First-principles data

- KTi₂SbO₆ (No. 25): DFT (r2SCAN) density 4.43 g/cm³, cohesive energy 5.65 eV/atom
- La₂SnH (No. 129): DFT (LDA) density 6.83 g/cm³, energy above competing phases 6 meV/atom, states at Fermi level 0.99 per eV per atom
- MgNb₂N₃ (No. 162): DFT (r2SCAN) density 6.71 g/cm³, energy above competing phases 66 meV/atom, cohesive energy 6.14 eV/atom, states at Fermi level 0.17 per eV per atom
- ilmenite-type CaSnO₃: DFT (r2SCAN) density 5.14 g/cm³, energy above competing phases 13 meV/atom, cohesive energy 5.26 eV/atom [measured: CaSnO3 (perovskite type, Pnma): density 5.572 g/cm³ (X-ray cell volume)]
- In₃AlGeSiAs₄ (No. 31): r²SCAN+rVV10 density 5.04 g/cm³, energy above competing phases 29 meV/atom, cohesive energy 3.59 eV/atom
- NiCuAl₃ (No. 63): DFT (r2SCAN) density 4.80 g/cm³, energy above competing phases 12 meV/atom, cohesive energy 4.31 eV/atom, states at Fermi level 0.22 per eV per atom
- Ti2WB2C2 (P-6m2): DFT (r2SCAN) density 8.12 g/cm³, cohesive energy 7.13 eV/atom, states at Fermi level 0.538 per eV per atom
- Li₆Zn₂In₄Ga₈Se₁₂S₅ (No. 164): r²SCAN+rVV10 density 4.50 g/cm³, energy above competing phases 50 meV/atom, cohesive energy 3.44 eV/atom
- NO₂F (No. 63): r²SCAN+rVV10 density 2.08 g/cm³, energy above competing phases -136 meV/atom, cohesive energy 3.38 eV/atom [measured: NO2F (solid): density 1.92 g/cm³]
- NaMoO₂ (No. 194): r²SCAN+U density 5.30 g/cm³, energy above competing phases 21 meV/atom
- CoZn₂Sn (No. 136): DFT (r2SCAN) density 7.54 g/cm³, energy above competing phases 136 meV/atom, cohesive energy 2.62 eV/atom, states at Fermi level 0.19 per eV per atom
- Th₅AlSi₂ (No. 140): DFT (r2SCAN) density 9.55 g/cm³, energy above competing phases 66 meV/atom, cohesive energy 5.79 eV/atom, states at Fermi level 1.06 per eV per atom